Relaxed structures from a DFT study of the etch step *GaBr2 + HBr(g) → *GaBr2-Br + H (on 1 As), where Br is shared with In (HBr splitting its H-Br bond; once the site has reacted with 2 HBr) on bare In0.5Ga0.5As(110)

They can include metastable forms, forms that only their symmetry keeps from distorting, and reference structures, such as a clean host or a free molecule. Many lattices were held, and may come from another functional. Learned potentials proposed many of the starting structures, and made any amorphous part.

A slab (30 As, 3 Br, 15 Ga, 3 H and 15 In atoms), relaxed in r2SCAN+rVV10 with the first 24 atoms held:
66
Lattice="10.1604 0 0 -0.0606 14.3474 0 0 0 25" pbc="T T F"
As 9.29 2.441 6
As 2.495 7.223 6.001
As 5.863 12.005 6.002
As 2.868 0.101 6.187
As 6.235 4.884 6.186
As 9.6 9.665 6.185
In 0.324 0.246 6.726
In 3.692 5.027 6.726
In 7.057 9.808 6.729
Ga 7.025 2.679 6.833
Ga 0.23 7.46 6.834
Ga 3.598 12.243 6.835
As 5.894 1.146 8.337
In 0.028 3.471 8.277
As 9.26 5.927 8.338
In 3.393 8.253 8.278
As 2.467 10.711 8.339
In 6.761 13.036 8.279
Ga 3.418 1.101 8.382
Ga 6.785 5.884 8.382
Ga -0.008 10.668 8.379
As 2.648 3.445 8.492
As 6.013 8.226 8.495
As 9.381 13.01 8.493
As 5.932 4.687 10.377
As 9.272 9.56 10.429
As 9.417 2.24 10.495
Ga 3.463 4.713 10.463
In 0.068 7.128 10.451
As 2.686 7.065 10.55
Ga 6.775 9.504 10.496
In 3.431 11.86 10.492
Ga 0.037 14.249 10.496
As 2.517 14.328 10.454
In 6.765 2.174 10.61
As 6.05 11.873 10.558
As 2.577 3.434 12.405
Ga 0.114 3.524 12.396
As 9.199 13.053 12.447
In 6.834 5.904 12.496
As 5.881 8.335 12.496
As 9.448 5.826 12.563
Ga 3.41 8.237 12.629
Ga 6.69 13.153 12.628
In 3.638 0.987 12.681
In -0.008 10.595 12.699
As 2.63 10.586 12.653
As 6.221 1.175 12.935
In 3.334 5.052 14.24
Ga 3.747 12.116 14.182
In 0.379 14.292 14.234
Ga 0.161 7.248 14.348
In 7.003 9.777 14.354
As 9.662 2.45 14.553
As 5.961 4.714 14.713
As 6.065 12.153 14.821
As 2.589 7.412 14.851
As 9.504 9.449 14.971
As 2.807 14.202 15.01
H 0.639 3.022 15.382
H 6.073 5.97 15.552
Ga 7.921 3.677 15.774
Br 9.23 5.777 16.37
H 7.427 7.639 16.963
Br 6.188 8.376 16.996
Br 7.436 2.717 17.807

A slab (30 As, 3 Br, 15 Ga, 3 H and 15 In atoms), relaxed in r2SCAN+rVV10 with the first 24 atoms held:
66
Lattice="10.1604 0 0 -0.0606 14.3474 0 0 0 25" pbc="T T F"
As 9.29 2.441 6
As 2.495 7.223 6.001
As 5.863 12.005 6.002
As 2.868 0.101 6.187
As 6.235 4.884 6.186
As 9.6 9.665 6.185
In 0.324 0.246 6.726
In 3.692 5.027 6.726
In 7.057 9.808 6.729
Ga 7.025 2.679 6.833
Ga 0.23 7.46 6.834
Ga 3.598 12.243 6.835
As 5.894 1.146 8.337
In 0.028 3.471 8.277
As 9.26 5.927 8.338
In 3.393 8.253 8.278
As 2.467 10.711 8.339
In 6.761 13.036 8.279
Ga 3.418 1.101 8.382
Ga 6.785 5.884 8.382
Ga -0.008 10.668 8.379
As 2.648 3.445 8.492
As 6.013 8.226 8.495
As 9.381 13.01 8.493
As 5.937 4.695 10.388
In 0.078 7.116 10.45
As 9.26 9.54 10.4
As 9.42 2.23 10.485
Ga 3.469 4.709 10.468
As 2.688 7.061 10.548
Ga 6.761 9.507 10.505
In 3.427 11.855 10.502
Ga 0.044 14.25 10.489
As 2.521 14.326 10.459
In 6.765 2.178 10.61
As 6.045 11.873 10.551
As 2.597 3.448 12.427
Ga 0.129 3.492 12.386
As 9.189 13.071 12.441
As 9.43 5.775 12.524
In 6.812 5.925 12.517
As 5.887 8.367 12.512
Ga 3.42 8.214 12.631
In 0.029 10.652 12.583
Ga 6.679 13.145 12.616
In 3.64 0.995 12.686
As 2.652 10.583 12.686
As 6.226 1.171 12.929
Ga 3.752 12.153 14.204
In 0.371 14.299 14.231
In 3.409 5.033 14.286
Ga 0.244 6.999 14.373
As 9.659 2.435 14.54
As 9.252 9.177 14.557
In 6.616 9.681 14.67
As 6.018 4.795 14.784
As 6.071 12.213 14.822
As 2.61 7.393 14.872
As 2.789 14.223 15.021
H 0.652 2.984 15.361
H 6.132 6.061 15.619
Ga 7.962 3.691 15.79
H 9.933 9.798 15.757
Br 9.397 5.705 16.375
Br 5.816 8.432 16.735
Br 7.515 2.732 17.824

A slab (30 As, 3 Br, 15 Ga, 3 H and 15 In atoms), relaxed in r2SCAN+rVV10 with the first 24 atoms held:
66
Lattice="10.1604 0 0 -0.0606 14.3474 0 0 0 25" pbc="T T F"
As 9.29 2.441 6
As 2.495 7.223 6.001
As 5.863 12.005 6.002
As 2.868 0.101 6.187
As 6.235 4.884 6.186
As 9.6 9.665 6.185
In 0.324 0.246 6.726
In 3.692 5.027 6.726
In 7.057 9.808 6.729
Ga 7.025 2.679 6.833
Ga 0.23 7.46 6.834
Ga 3.598 12.243 6.835
As 5.894 1.146 8.337
In 0.028 3.471 8.277
As 9.26 5.927 8.338
In 3.393 8.253 8.278
As 2.467 10.711 8.339
In 6.761 13.036 8.279
Ga 3.418 1.101 8.382
Ga 6.785 5.884 8.382
Ga -0.008 10.668 8.379
As 2.648 3.445 8.492
As 6.013 8.226 8.495
As 9.381 13.01 8.493
As 5.928 4.66 10.381
As 9.259 9.541 10.402
As 2.565 0.005 10.461
As 9.427 2.256 10.498
Ga 3.457 4.694 10.485
As 2.671 7.046 10.533
In 0.058 7.102 10.469
Ga 6.76 9.523 10.486
In 3.434 11.895 10.479
Ga 0.016 14.27 10.488
In 6.784 2.14 10.616
As 6.051 11.879 10.556
As 2.56 3.424 12.429
Ga 0.072 3.358 12.548
In 6.887 5.878 12.468
As 5.866 8.305 12.453
In 0.067 10.78 12.5
As 9.221 13.163 12.488
As 9.478 5.735 12.564
Ga 3.388 8.217 12.591
As 2.667 10.591 12.647
Ga 6.712 13.138 12.619
In 3.656 0.989 12.701
As 6.233 1.153 12.939
In 0.399 0.254 14.229
Ga 3.703 12.175 14.186
In 3.172 5.057 14.301
Ga 0.182 7.148 14.322
As 9.257 9.32 14.461
In 6.655 9.739 14.468
As 9.409 2.524 14.707
H 5.35 6.462 14.734
As 5.855 5.016 14.793
As 6.025 12.199 14.846
As 2.529 7.465 14.851
As 2.757 14.221 14.997
H 0.521 3.052 15.385
H 9.853 9.892 15.725
Br 9.421 6.073 16.523
Ga 6.985 5.986 16.719
Br 6.286 8.324 16.875
Br 6.58 5.087 18.782

A slab (30 As, 3 Br, 15 Ga, 3 H and 15 In atoms), relaxed in r2SCAN+rVV10 with the first 24 atoms held:
66
Lattice="10.1604 0 0 -0.0606 14.3474 0 0 0 25" pbc="T T F"
As 9.29 2.441 6
As 2.495 7.223 6.001
As 5.863 12.005 6.002
As 2.868 0.101 6.187
As 6.235 4.884 6.186
As 9.6 9.665 6.185
In 0.324 0.246 6.726
In 3.692 5.027 6.726
In 7.057 9.808 6.729
Ga 7.025 2.679 6.833
Ga 0.23 7.46 6.834
Ga 3.598 12.243 6.835
As 5.894 1.146 8.337
In 0.028 3.471 8.277
As 9.26 5.927 8.338
In 3.393 8.253 8.278
As 2.467 10.711 8.339
In 6.761 13.036 8.279
Ga 3.418 1.101 8.382
Ga 6.785 5.884 8.382
Ga -0.008 10.668 8.379
As 2.648 3.445 8.492
As 6.013 8.226 8.495
As 9.381 13.01 8.493
As 5.933 4.687 10.378
As 9.27 9.559 10.425
As 9.416 2.241 10.494
Ga 3.465 4.713 10.462
In 0.069 7.128 10.452
Ga 6.774 9.504 10.498
In 3.432 11.859 10.491
Ga 0.033 14.251 10.496
As 2.515 14.325 10.454
In 6.765 2.173 10.609
As 2.688 7.065 10.551
As 6.05 11.874 10.557
As 2.579 3.425 12.401
Ga 0.119 3.523 12.394
As 9.198 13.05 12.445
In 6.84 5.904 12.496
As 5.892 8.335 12.503
As 9.454 5.827 12.568
Ga 3.422 8.232 12.632
As 2.633 10.579 12.649
Ga 6.69 13.153 12.626
In 3.638 0.979 12.682
In -0.005 10.593 12.69
As 6.221 1.174 12.935
In 3.337 5.042 14.231
Ga 3.738 12.111 14.181
In 0.371 14.292 14.233
Ga 0.177 7.257 14.345
In 7.009 9.775 14.369
As 9.663 2.452 14.55
As 5.96 4.713 14.709
As 6.058 12.151 14.82
As 2.603 7.402 14.856
As 9.519 9.458 14.966
As 2.8 14.197 15.012
H 0.636 3.023 15.386
H 6.062 5.967 15.551
Ga 7.913 3.668 15.769
Br 9.202 5.784 16.375
H 7.455 7.496 16.865
Br 6.283 8.337 17.001
Br 7.439 2.7 17.799
